Relaxed structures from a DFT study of interstitial H near the interface of orthorhombic HfO2(100) on amorphous SiO2

They can include metastable forms and reference structures, such as a clean host or a free molecule. Learned potentials proposed many of the starting structures, and made any amorphous part.

A periodic cell (HHf50O174Si37, charge +1), relaxed in r2SCAN:
262
Lattice="11.2608 0 0 0.0512 11.2991 0 0 0 25.829" pbc="T T T"
O 9.641 7.99 0.003
O 11.16 10.214 0.032
O 6.715 1.096 0.142
O 2.821 6.014 0.068
O 4.692 7.781 0.212
O 9.276 1.923 0.308
O 0.35 6.776 0.274
O 7.135 8.817 0.289
O 4.841 4.19 0.446
O 2.446 10.852 0.358
Hf 2.414 1.856 0.97
Hf 9.067 4.131 0.956
Hf 1.07 4.96 0.954
Hf 4.574 5.961 1.233
Hf 11.274 8.566 1.193
Hf 6.833 10.724 1.261
Hf 10.433 0.62 1.439
Hf 5.873 2.825 1.353
Hf 8.186 7.395 1.396
Hf 3.637 9.508 1.365
O 8.773 10.698 1.724
O 4.238 1.587 1.798
O 10.864 3.702 1.85
O 6.508 6.223 1.842
O 1.938 8.428 1.774
O 7.679 3.338 2.415
O 2.022 3.411 2.436
O 0.974 1.091 2.455
O 9.901 7.911 2.546
O 5.374 10.095 2.471
O 3.222 5.588 2.612
O 8.836 5.614 2.566
O 6.497 1.043 2.716
O 4.18 7.917 2.719
O 11.016 10.196 2.669
O 0.724 6.15 2.909
O 7.502 8.625 3.013
O 3.058 10.69 3.037
O 9.783 1.619 3.115
O 5.306 3.958 3.067
Hf 0.275 2.857 3.621
Hf 7.026 5.107 3.638
Hf 2.424 7.302 3.618
Hf 4.676 0.578 3.672
Hf 9.256 9.666 3.715
Hf 7.946 1.833 4.019
Hf 3.434 4.077 4.005
Hf 10.265 6.295 4.011
Hf 5.679 8.56 4.023
Hf 1.257 10.864 4.002
O 3.484 1.982 4.458
O 10.306 4.233 4.505
O 5.818 6.502 4.491
O 1.265 8.762 4.463
O 8.072 11.065 4.519
O 0.511 1.304 5.022
O 9.543 8.09 5.045
O 5.054 10.335 5.043
O 7.281 3.577 5.051
O 2.752 5.821 5.084
O 1.678 3.553 5.208
O 8.448 5.82 5.197
O 10.7 10.352 5.243
O 6.143 1.313 5.282
O 3.946 8.059 5.277
O 4.649 4.255 5.725
O 0.192 6.521 5.703
O 6.939 8.806 5.712
O 2.462 11.053 5.717
O 9.128 2.027 5.759
Hf 2.305 1.813 6.281
Hf 9.074 4.087 6.29
Hf 4.564 6.331 6.29
Hf 0.087 8.608 6.26
Hf 6.838 10.877 6.29
Hf 10.329 0.64 6.615
Hf 8.103 7.401 6.602
Hf 3.65 9.651 6.623
Hf 5.839 2.89 6.663
Hf 1.363 5.121 6.651
O 6.411 6.205 7.108
O 1.92 8.521 7.12
O 4.126 1.729 7.176
O 10.907 3.957 7.153
O 8.655 10.781 7.156
O 0.845 1.133 7.581
O 9.887 7.929 7.625
O 7.621 3.431 7.704
O 3.148 5.644 7.672
O 5.418 10.202 7.655
O 8.762 5.666 7.82
O 11.008 10.175 7.8
O 6.518 1.156 7.928
O 1.997 3.377 7.908
O 4.273 7.946 7.855
O 0.772 6.232 8.338
O 7.518 8.512 8.343
O 9.751 1.734 8.417
O 5.245 3.938 8.417
O 3.083 10.777 8.373
Hf 4.745 0.64 8.949
Hf 0.198 2.875 8.936
Hf 6.936 5.2 8.906
Hf 2.51 7.4 8.873
Hf 9.204 9.699 8.87
Hf 1.232 10.782 9.138
Hf 10.183 6.399 9.18
Hf 7.913 1.917 9.336
Hf 3.422 4.02 9.347
Hf 5.692 8.666 9.293
O 1.211 8.723 9.639
O 5.679 6.566 9.675
O 10.281 4.324 9.812
O 8.233 11.205 9.93
O 3.523 1.946 9.969
O 0.639 1.219 10.086
O 2.724 5.812 10.238
O 9.572 8.138 10.22
O 5.133 10.428 10.246
O 10.675 10.341 10.337
O 7.279 3.697 10.387
O 8.386 5.95 10.379
O 3.876 8.164 10.516
O 6.161 1.445 10.583
O 1.603 3.526 10.602
O 4.639 4.283 11.039
O 11.269 6.536 11.01
O 6.975 8.909 10.959
O 9.114 2.188 11.138
O 2.249 10.802 11.101
Hf 4.449 6.379 11.43
Hf 0.144 8.635 11.428
Hf 2.178 1.539 11.496
Hf 9.014 4.255 11.479
Hf 6.72 10.917 11.647
Hf 9.965 0.4 11.664
Hf 1.235 5.247 11.843
Hf 8.22 7.531 11.837
Hf 5.896 3.031 12.088
O 6.369 6.329 12.14
O 1.837 8.199 12.278
Hf 3.358 9.475 12.289
O 10.82 3.966 12.497
O 0.3 1.461 12.585
O 8.453 11.018 12.562
O 3.02 5.769 12.814
O 3.484 0.963 12.925
O 9.889 8.149 12.87
O 10.988 10.28 12.915
O 8.77 5.775 12.965
O 6.098 1.247 13.094
O 4.613 7.711 13.146
O 5.199 10.329 13.062
O 1.902 3.25 13.243
O 7.464 3.772 13.193
Si 0.287 2.847 13.395
O 7.291 8.227 13.543
O 4.541 3.385 13.562
Si 6.093 7.191 13.559
Si 4.805 0.487 13.756
O 0.811 5.821 13.765
Si 10.342 9.247 14.005
Si 7.806 5.117 14.122
O 2.742 9.835 14.161
Si 2.295 6.085 14.307
Si 3.167 3.471 14.367
O 6.469 5.963 14.598
O 10.981 2.626 14.842
O 0.351 8.68 14.812
O 9.216 9.596 15.114
O 2.895 4.844 15.163
O 2.585 7.4 15.168
Si 1.924 8.882 15.161
O 4.778 0.653 15.382
O 2.853 2.301 15.447
O 8.694 4.935 15.452
O 0.393 0.233 15.964
Si 11.026 1.698 16.165
Si 4.103 1.803 16.342
O 9.506 7.32 16.377
O 5.037 3.141 16.493
O 9.479 1.5 16.588
Si 9.216 8.907 16.597
Si 9.412 5.737 16.674
O 1.854 9.47 16.688
O 10.809 4.975 16.99
Si 0.611 10.4 17.139
O 0.568 2.565 17.267
O 7.483 3.074 17.252
O 7.792 9.114 17.399
O 10.464 9.6 17.393
Si 6.028 3.591 17.69
Si 8.662 2.153 17.818
O 3.692 1.379 17.859
Si 11.075 3.764 18.048
O 6.096 5.17 18.074
O 8.647 5.564 18.073
O 0.962 11.198 18.508
O 9.716 3.078 18.648
O 7.989 0.968 18.672
Si 7.074 8.886 18.863
O 5.556 2.789 19.013
Si 7.338 5.792 18.951
O 5.454 9.034 19.146
O 0.743 4.27 19.241
Si 4.271 1.861 19.315
O 7.305 7.356 19.284
O 1.297 6.866 19.635
Si 8.416 0.078 19.944
O 7.779 9.922 19.885
Si 0.331 10.889 19.961
O 10.049 11.249 19.979
O 4.758 0.563 20.124
O 0.506 9.311 20.183
Si 1.147 5.389 20.291
O 3.309 2.663 20.368
O 7.464 5.012 20.355
O 3.071 8.717 20.399
Si 1.554 8.173 20.559
Si 4.686 8.773 20.569
O 2.567 5.065 20.968
O 0.975 0.443 21.131
O 5.061 4.416 21.202
O 7.994 0.868 21.266
O 5.171 7.42 21.321
Si 3.566 3.898 21.42
O 0.052 5.48 21.498
Si 6.59 4.617 21.646
Si 4.707 0.177 21.697
O 5.067 9.902 21.673
O 1.149 7.783 22.102
O 7.197 3.252 22.234
O 3.27 0.425 22.34
Si 7.243 1.66 22.415
Si 1.7 0.653 22.537
O 5.758 1.041 22.566
Si 0.402 6.457 22.737
O 6.579 5.796 22.772
Si 5.469 6.974 22.847
O 3.41 3.612 23.017
O 1.394 2.112 23.165
O 4.112 6.456 23.563
O 10.359 6.722 23.641
O 1.562 5.842 23.688
O 1.271 10.847 23.656
O 8.111 1.428 23.769
O 6.025 8.21 23.765
H 2.092 8.704 23.771
Si 2.528 2.824 24.127
Si 2.754 6.664 24.419
O 2.398 8.269 24.58
O 3.324 1.715 24.974
Si 10.137 6.438 25.239
Si 1.139 11.068 25.242
Si 7.912 1.943 25.258
Si 5.744 8.726 25.255
O 1.889 3.558 25.496
O 10.629 4.784 25.511
O 7.407 3.44 25.616
O 5.155 10.181 25.686
O 0.598 1.233 25.766
O 8.592 5.898 25.793

A periodic cell (HHf50O174Si37, charge -1), relaxed in r2SCAN:
262
Lattice="11.2608 0 0 0.0512 11.2991 0 0 0 25.829" pbc="T T T"
O 2.951 5.99 0.11
O 6.699 1.099 0.177
O 9.296 1.852 0.209
O 5.074 7.558 0.158
O 0.403 6.757 0.343
O 7.329 8.855 0.287
O 4.948 4.166 0.389
O 2.771 11.004 0.773
Hf 2.492 1.659 0.872
Hf 9.116 4.101 0.933
Hf 1.183 4.924 0.972
Hf 3.586 9.289 1.008
Hf 11.291 8.628 1.117
Hf 4.675 5.875 1.288
Hf 6.829 10.693 1.265
Hf 10.48 0.611 1.396
Hf 5.914 2.817 1.37
Hf 8.256 7.376 1.408
O 10.898 3.664 1.821
O 8.781 10.719 1.77
O 4.271 1.702 1.869
O 6.614 6.192 1.887
O 1.88 8.435 1.869
O 0.96 1.093 2.444
O 7.705 3.339 2.413
O 5.335 10.081 2.407
O 2.03 3.384 2.47
O 9.955 7.925 2.523
O 3.185 5.57 2.593
O 8.913 5.591 2.575
O 4.21 7.862 2.618
O 11.049 10.196 2.616
O 6.521 1.018 2.735
O 5.309 4.07 3.023
O 0.75 6.106 2.973
O 7.516 8.63 3.002
O 9.785 1.617 3.092
O 3.08 10.68 3.299
Hf 4.634 0.549 3.638
Hf 0.295 2.841 3.591
Hf 7.071 5.119 3.64
Hf 2.443 7.324 3.568
Hf 9.273 9.681 3.676
Hf 7.961 1.811 4.003
Hf 3.417 4.071 3.979
Hf 10.305 6.291 4
Hf 5.65 8.583 3.95
Hf 1.275 10.851 3.987
O 3.519 1.99 4.513
O 10.316 4.222 4.514
O 5.831 6.519 4.482
O 1.24 8.736 4.491
O 8.092 11.053 4.539
O 0.524 1.305 5.026
O 7.291 3.561 5.04
O 9.547 8.086 5.029
O 2.762 5.821 5.082
O 5.086 10.334 5.053
O 1.684 3.555 5.223
O 8.451 5.817 5.202
O 3.937 8.075 5.225
O 10.681 10.353 5.234
O 6.168 1.305 5.312
O 4.671 4.265 5.721
O 0.173 6.51 5.747
O 6.934 8.797 5.696
O 9.143 2.025 5.764
O 2.405 11.05 5.821
Hf 4.569 6.337 6.241
Hf 0.088 8.607 6.238
Hf 2.309 1.81 6.277
Hf 9.089 4.08 6.266
Hf 6.842 10.861 6.271
Hf 10.344 0.637 6.592
Hf 5.841 2.884 6.639
Hf 1.375 5.123 6.633
Hf 8.102 7.408 6.568
Hf 3.649 9.656 6.596
O 6.407 6.212 7.105
O 1.926 8.505 7.121
O 4.125 1.738 7.202
O 10.911 3.959 7.164
O 8.659 10.794 7.169
O 0.83 1.155 7.603
O 9.874 7.94 7.623
O 7.616 3.434 7.695
O 3.159 5.649 7.67
O 5.409 10.211 7.657
O 8.761 5.668 7.814
O 4.279 7.952 7.837
O 11.02 10.175 7.791
O 2 3.382 7.919
O 6.515 1.157 7.955
O 7.51 8.529 8.341
O 9.743 1.742 8.43
O 5.246 3.943 8.425
O 0.778 6.232 8.352
O 3.088 10.766 8.402
Hf 2.51 7.407 8.847
Hf 9.204 9.708 8.85
Hf 4.736 0.642 8.943
Hf 0.192 2.881 8.926
Hf 6.929 5.207 8.878
Hf 1.229 10.794 9.124
Hf 10.179 6.405 9.153
Hf 7.907 1.925 9.321
Hf 3.423 4.032 9.325
Hf 5.686 8.68 9.272
O 1.216 8.731 9.641
O 5.674 6.576 9.675
O 10.268 4.334 9.807
O 3.523 1.955 9.984
O 8.243 11.215 9.952
O 0.631 1.223 10.098
O 2.726 5.82 10.237
O 9.565 8.142 10.212
O 10.672 10.346 10.324
O 5.141 10.434 10.251
O 7.268 3.704 10.381
O 8.375 5.96 10.37
O 3.868 8.176 10.522
O 6.16 1.449 10.609
O 1.593 3.538 10.602
O 4.627 4.291 11.049
O 11.261 6.546 11.002
O 6.968 8.919 10.964
O 9.107 2.206 11.143
O 2.247 10.812 11.114
Hf 4.445 6.387 11.419
Hf 0.132 8.642 11.404
Hf 2.166 1.555 11.489
Hf 9.005 4.266 11.459
Hf 9.947 0.414 11.641
Hf 6.709 10.925 11.654
Hf 1.234 5.264 11.825
Hf 8.207 7.534 11.812
Hf 5.882 3.032 12.075
O 6.362 6.334 12.139
O 1.813 8.209 12.292
Hf 3.336 9.475 12.284
O 10.815 3.993 12.476
O 0.28 1.48 12.595
O 8.444 11.046 12.573
O 3.006 5.802 12.814
O 3.459 0.998 12.941
O 9.872 8.152 12.85
O 10.968 10.289 12.895
O 8.758 5.779 12.963
O 6.072 1.256 13.122
O 5.164 10.343 13.066
O 1.894 3.28 13.233
O 7.445 3.773 13.183
O 4.604 7.716 13.156
Si 0.277 2.879 13.378
O 7.282 8.234 13.536
O 4.539 3.412 13.576
Si 6.087 7.198 13.553
Si 4.77 0.498 13.764
O 0.794 5.84 13.758
Si 10.302 9.262 13.973
Si 7.788 5.114 14.105
O 2.71 9.849 14.168
Si 2.272 6.119 14.302
Si 3.157 3.506 14.357
O 6.463 5.973 14.597
O 10.976 2.713 14.834
O 0.296 8.712 14.817
O 9.149 9.595 15.062
O 2.886 4.881 15.157
O 2.524 7.431 15.192
Si 1.87 8.921 15.169
O 4.708 0.64 15.397
O 2.825 2.344 15.443
O 8.667 4.899 15.441
O 0.324 0.286 15.864
Si 11.03 1.775 16.147
Si 4.038 1.794 16.355
O 9.406 7.311 16.355
O 5.035 3.076 16.549
Si 9.116 8.903 16.54
O 9.49 1.575 16.59
Si 9.357 5.726 16.66
O 1.752 9.546 16.691
O 10.774 5.018 17.001
Si 0.464 10.46 17.061
O 0.582 2.648 17.246
O 7.691 9.12 17.332
O 10.354 9.61 17.334
O 7.473 2.997 17.374
Si 5.998 3.464 17.785
O 3.552 1.399 17.862
Si 8.715 2.134 17.885
O 8.576 5.51 18.04
Si 11.085 3.823 18.068
O 6.032 5.039 18.174
O 0.576 0.091 18.373
O 8.152 0.887 18.724
O 9.759 3.087 18.692
Si 7.042 8.865 18.826
Si 7.293 5.736 18.954
O 5.52 2.586 19.061
O 7.202 7.312 19.16
O 5.465 9.123 19.201
Si 4.115 1.829 19.347
O 0.719 4.39 19.262
O 1.181 6.998 19.665
O 7.881 9.798 19.839
Si 0.3 11.104 19.922
Si 8.454 11.287 20.038
O 0.796 9.603 20.137
O 4.362 0.482 20.175
Si 1.152 5.508 20.317
O 10.018 11.197 20.319
O 3.256 2.77 20.369
O 7.514 5.036 20.389
O 3.146 8.567 20.427
Si 1.568 8.289 20.584
Si 4.727 8.786 20.632
O 0.993 0.93 20.799
O 2.627 5.214 20.888
O 5.077 4.486 21.072
O 7.667 0.699 21.261
O 5.374 7.473 21.323
Si 3.58 4.022 21.387
Si 6.576 4.598 21.63
O 0.179 5.542 21.615
Si 4.388 0.159 21.773
O 4.946 9.931 21.767
O 7.098 3.172 22.146
O 1.017 7.983 22.081
O 2.911 0.283 22.397
Si 1.415 0.935 22.354
Si 7.001 1.59 22.401
O 5.45 1.126 22.535
O 6.556 5.711 22.809
Si 0.474 6.62 22.8
Si 5.577 7.007 22.864
O 1.446 2.39 23.046
O 3.495 3.77 22.995
O 0.301 0.094 23.206
O 4.158 6.699 23.555
O 7.901 1.353 23.732
O 10.395 6.734 23.676
O 6.317 8.182 23.72
O 1.682 6.217 23.779
Si 2.6 2.934 24.09
Si 2.908 6.92 24.596
H 2.017 10.397 24.558
Si 0.777 11.094 24.762
O 3.374 1.755 24.858
O 2.761 8.441 25.112
Si 7.889 1.905 25.23
Si 5.981 8.638 25.22
Si 10.211 6.402 25.269
O 1.937 3.6 25.454
O 10.694 4.766 25.505
O 7.465 3.421 25.588
O 5.289 10.058 25.577
O 0.648 1.161 25.681
O 11.002 10.256 25.736
O 8.648 5.871 25.808
O 9.694 7.95 25.819

A periodic cell (HHf50O174Si37, charge -1), relaxed in r2SCAN:
262
Lattice="11.2608 0 0 0.0512 11.2991 0 0 0 25.829" pbc="T T T"
O 5.351 7.245 0.042
O 10.685 10.46 0.085
O 6.702 1.024 0.179
O 2.932 5.952 0.154
O 7.32 8.895 0.225
O 9.244 1.954 0.29
O 4.827 4.06 0.436
O 0.335 6.769 0.356
O 2.327 10.903 0.412
Hf 2.351 1.795 0.886
Hf 9.065 4.104 0.95
Hf 1.111 4.959 0.951
Hf 11.221 8.703 1.036
Hf 3.504 9.41 1.132
Hf 4.685 5.806 1.288
Hf 6.811 10.633 1.302
Hf 10.416 0.708 1.441
Hf 5.854 2.737 1.383
Hf 8.194 7.371 1.368
O 4.183 1.535 1.781
O 10.866 3.644 1.822
O 6.609 6.129 1.944
O 1.811 8.43 1.859
O 8.708 10.808 1.877
O 7.665 3.311 2.435
O 2.018 3.404 2.425
O 5.284 10.086 2.441
O 0.944 1.115 2.487
O 4.181 7.875 2.543
O 9.881 7.925 2.494
O 8.899 5.569 2.569
O 11.003 10.208 2.645
O 3.218 5.583 2.653
O 6.427 1.032 2.767
O 7.448 8.671 2.936
O 5.276 3.989 3.038
O 0.728 6.074 2.96
O 2.991 10.653 3.047
O 9.76 1.663 3.191
Hf 2.407 7.314 3.528
Hf 4.571 0.525 3.62
Hf 0.263 2.862 3.616
Hf 7.051 5.08 3.654
Hf 9.243 9.682 3.664
Hf 5.614 8.556 3.942
Hf 7.913 1.799 4.025
Hf 3.398 4.076 3.995
Hf 10.268 6.305 3.979
Hf 1.227 10.85 3.972
O 3.458 1.974 4.47
O 10.291 4.235 4.528
O 5.788 6.495 4.473
O 1.224 8.735 4.488
O 8.055 11.046 4.557
O 0.494 1.303 5.042
O 9.512 8.084 5.022
O 5.03 10.315 5.028
O 7.259 3.543 5.074
O 2.719 5.824 5.103
O 1.659 3.552 5.22
O 8.42 5.813 5.191
O 3.905 8.062 5.197
O 10.66 10.351 5.235
O 6.122 1.289 5.332
O 4.636 4.251 5.725
O 0.137 6.509 5.738
O 6.897 8.78 5.673
O 2.436 11.048 5.726
O 9.103 2.024 5.796
Hf 4.539 6.33 6.234
Hf 0.065 8.598 6.228
Hf 2.283 1.806 6.265
Hf 9.069 4.079 6.273
Hf 6.814 10.85 6.265
Hf 10.316 0.635 6.595
Hf 1.349 5.128 6.632
Hf 8.077 7.402 6.562
Hf 3.626 9.642 6.584
Hf 5.824 2.875 6.651
O 6.384 6.2 7.098
O 1.903 8.508 7.113
O 4.096 1.735 7.191
O 10.889 3.953 7.167
O 8.629 10.789 7.168
O 0.823 1.135 7.596
O 9.85 7.938 7.618
O 5.381 10.202 7.647
O 7.601 3.431 7.716
O 3.138 5.641 7.675
O 8.742 5.668 7.809
O 4.26 7.942 7.82
O 10.994 10.171 7.791
O 1.977 3.379 7.914
O 6.49 1.154 7.959
O 0.758 6.238 8.346
O 7.488 8.526 8.326
O 9.733 1.731 8.439
O 5.229 3.939 8.427
O 3.059 10.766 8.369
Hf 2.493 7.404 8.843
Hf 9.183 9.706 8.847
Hf 4.71 0.639 8.934
Hf 0.175 2.878 8.926
Hf 6.914 5.205 8.877
Hf 1.208 10.795 9.12
Hf 10.16 6.408 9.151
Hf 7.889 1.925 9.324
Hf 3.404 4.032 9.32
Hf 5.668 8.677 9.265
O 1.204 8.733 9.635
O 5.66 6.577 9.669
O 10.262 4.335 9.809
O 8.219 11.213 9.943
O 3.501 1.952 9.969
O 0.613 1.223 10.102
O 2.71 5.821 10.235
O 9.554 8.144 10.209
O 5.118 10.433 10.245
O 10.656 10.347 10.324
O 7.257 3.71 10.393
O 8.365 5.962 10.364
O 3.857 8.171 10.506
O 6.143 1.455 10.602
O 1.581 3.537 10.602
O 6.956 8.918 10.949
O 4.615 4.289 11.044
O 11.25 6.549 11
O 9.094 2.206 11.146
O 2.244 10.819 11.1
Hf 4.439 6.384 11.413
Hf 0.128 8.644 11.403
Hf 2.159 1.559 11.486
Hf 9 4.269 11.461
Hf 9.948 0.419 11.643
Hf 6.708 10.931 11.638
Hf 1.223 5.265 11.823
Hf 8.204 7.542 11.809
Hf 5.887 3.046 12.079
O 6.358 6.33 12.135
O 1.816 8.218 12.277
Hf 3.344 9.482 12.258
O 10.806 3.991 12.489
O 0.275 1.484 12.603
O 8.442 11.037 12.562
O 3.001 5.798 12.805
O 3.468 1.012 12.926
O 9.869 8.167 12.854
O 10.976 10.298 12.894
O 8.761 5.793 12.95
O 6.084 1.265 13.108
O 4.605 7.718 13.14
O 5.168 10.353 13.052
O 1.893 3.283 13.232
O 7.457 3.785 13.199
Si 0.277 2.881 13.391
Si 6.086 7.2 13.546
O 7.277 8.241 13.527
O 4.541 3.422 13.573
Si 4.78 0.51 13.748
O 0.791 5.849 13.755
Si 10.32 9.27 13.978
Si 7.809 5.134 14.111
O 2.726 9.86 14.141
Si 2.273 6.12 14.293
Si 3.157 3.509 14.355
O 6.475 5.984 14.598
O 0.325 8.716 14.804
O 11.004 2.713 14.859
Si 1.9 8.924 15.144
O 9.191 9.616 15.086
O 2.88 4.883 15.153
O 2.552 7.434 15.165
O 4.739 0.669 15.379
O 2.834 2.346 15.443
O 8.714 4.963 15.435
O 0.394 0.313 15.936
Si 11.047 1.782 16.178
Si 4.073 1.824 16.338
O 9.506 7.353 16.386
O 5.032 3.142 16.505
O 9.5 1.571 16.598
Si 9.203 8.942 16.575
Si 9.408 5.767 16.67
O 1.825 9.533 16.668
O 10.807 5.028 17.032
Si 0.586 10.475 17.111
O 0.577 2.644 17.297
O 7.477 3.08 17.283
O 7.776 9.141 17.369
O 10.439 9.669 17.357
Si 6.012 3.568 17.719
O 3.634 1.408 17.849
Si 8.678 2.183 17.843
O 8.603 5.566 18.037
Si 11.075 3.826 18.102
O 6.06 5.145 18.115
O 0.845 0.021 18.459
O 8.032 0.973 18.681
O 9.716 3.117 18.68
Si 7.076 8.901 18.84
Si 7.319 5.794 18.948
O 5.543 2.725 19.016
O 5.468 9.075 19.128
O 7.295 7.364 19.238
Si 4.211 1.857 19.32
O 0.702 4.338 19.324
O 1.283 6.913 19.663
O 7.822 9.909 19.859
Si 0.35 10.964 19.94
Si 8.426 0.076 19.963
O 0.575 9.385 20.049
O 4.613 0.531 20.121
O 10.056 11.273 20.05
O 3.289 2.697 20.372
O 7.495 5.029 20.352
Si 1.212 5.447 20.353
O 3.106 8.726 20.379
Si 1.568 8.245 20.549
Si 4.715 8.794 20.566
O 2.7 5.144 20.87
O 1.021 0.516 21.081
O 5.121 4.36 21.196
O 7.927 0.836 21.272
O 5.247 7.44 21.276
Si 3.6 3.936 21.414
Si 4.63 0.179 21.71
Si 6.633 4.62 21.655
O 0.27 5.511 21.67
O 5.096 9.929 21.662
O 1.093 7.955 22.072
O 7.264 3.256 22.224
O 3.21 0.347 22.406
Si 7.197 1.664 22.414
O 5.674 1.13 22.503
Si 1.639 0.67 22.562
O 6.606 5.805 22.758
Si 0.517 6.63 22.831
Si 5.537 7.03 22.827
O 3.39 3.697 23.006
O 1.411 2.174 23.11
O 4.156 6.586 23.527
O 6.185 8.285 23.648
O 1.044 10.934 23.613
O 10.403 6.725 23.659
O 8.022 1.386 23.779
O 1.685 6.283 23.87
Si 2.531 2.849 24.102
Si 2.989 6.89 24.64
O 3.339 1.733 24.925
O 3.089 8.391 25.198
Si 5.932 8.573 25.214
H 1.069 9.245 25.227
Si 0.939 10.838 25.237
Si 7.862 1.908 25.274
Si 10.175 6.41 25.252
O 1.863 3.56 25.456
O 10.652 4.766 25.508
O 7.355 3.401 25.633
O 5.185 9.939 25.71
O 0.585 1.168 25.754
O 8.608 5.867 25.789
O 9.641 7.959 25.774
